When the point defect P(Se) (site 5 of 8) in ZrSn4S2Se8 (space group P3m1) (1 in every 24 substituted) is calculated with r2SCAN+D3(BJ), the cell spin magnetic moment is 1 μB and the maximum local spin moment is 0.443 μB.
When the point defect Sn(V) in Rb2AgVSe4 (space group Fddd) (1 in every 4 substituted) is calculated with HSE06, the theoretical largest energy gap near the Fermi level is 1.995 eV and the theoretical energy gap between occupied and unoccupied states is 0.000 eV.
When the (101) surface of Cu2PSe4 (space group I-42m) (4.8 Å film) is calculated with MS-B86bl, the vacuum work function is 5.32 eV.
We ran HSE06 on the neutral point defect Ti(i) in Ti4As3 (space group I-43d) (28-site supercell, μ_As at the As-rich limit) (remark: doubtful: it includes the strain energy of another functional's geometry) and found that its ΔE_f is 4.57 eV.
We ran MACE-MPA-0 (machine-learned potential) on Cr8Co (space group I4/mmm) and found that its elastic stiffness coefficient c44 is 99.82 GPa, its largest normal-mode wavenumber at the simulation cell's Brillouin-zone center is 276.6 cm⁻¹, its ν_VRH is 0.246, its longitudinal sound speed in the polycrystalline material is 6.537 km s⁻¹, its S-wave velocity of the polycrystalline material is 3.796 km s⁻¹ and its elastic Debye temperature θ_D is 553.2 K.
When LaPtGe3 (100) (space group I4mm) (film thickness 6.7 Å) is calculated with SevenNet-l3i5 (machine-learned potential), the surface formation energy is 0.66 J/m².
When the neutral point defect V(Al) (next to 11 Al and 4 Cu) in RuCu3Al8 (space group C222) (36-atom cell, μ_i = μ_i(pure element)) is calculated with r2SCAN, the ΔE_f is 1.03 eV.
When the point defect Ta(Nb) (7-fold site) in Nb3B4 (space group C2/m) (1 in every 15 substituted) is calculated with optB88-vdW, the N(E) within ~0.4 eV of E_F is 0.302 states/eV per atom.
When a 2D sheet of PtNb2Se6 (space group C2/m) (thickness of 2 layers) is calculated with HSE06+D3(BJ), the N(E) within ~0.2 eV of E_F is 0.141 states/eV per atom.
When the neutral point defect V(Si) (site 1 of 2) in LuSi2NbO8 (space group I-4) (60-atom cell, μ_i = μ_i(pure element)) is calculated with MACE-MPA-0+D3(BJ) (machine-learned potential), the ΔE_f is 12.24 eV.
We ran optB88-vdW on Ta2WAl (space group P4/mmm) and found that its V/N is 17.0 Å^3/atom.
When La2Ag2O5 (space group C2/m) is calculated with r2SCAN, the lattice parameter a is 13.16 angstrom, the unit-cell parameter b is 4.236 angstrom and the c-axis lattice parameter is 5.241 angstrom.
When Hf2Si (space group I4/mcm) is calculated with optB86b-vdW, the N(E) within ~0.4 eV of E_F is 0.463 states/eV per atom.
When the neutral point defect V(Cu) (next to 8 Au and 4 Cu) in Au4Cu3In (space group C2/m) (32-atom cell, μ_i = μ_i(pure element)) is calculated with r2SCAN, the ΔE_f is 0.42 eV.
We ran r2SCAN on TiVO4 (110) (space group C2221) (film thickness 4.6 Å) and found that its maximum local spin moment is 0.799 μB.
We ran rev-vdW-DF2 on the point defect Nb(Ta) (next to 10 Co and 2 Rh) in Ta3RhCo8 (space group P2/m) (1 in every 6 substituted) and found that its N(E) within ~0.4 eV of E_F is 1.033 states/eV per atom.